monoclinic SmLa2K3S6 [C2/m] by r2SCAN+rVV10 shifted to the HSE06 gap (remark: 4f levels left out) → onset of direct absorption at 1 per μm 3.71 eV, calculated onset above band gap 0.33 eV, onset of direct absorption at 10 per μm 3.83 eV, direct absorption at 589 nm 0.00 per μm, efficiency of an ideal solar cell 0.5 μm thick by direct absorption 0.5 %
hexagonal In3Cu2RhLa3 [P-62m] by r²SCAN → reflectance (450 nm) 54 %, reflectance (550 nm) 53 %, reflectance (633 nm) 55 %, reflectance (650 nm) 54 %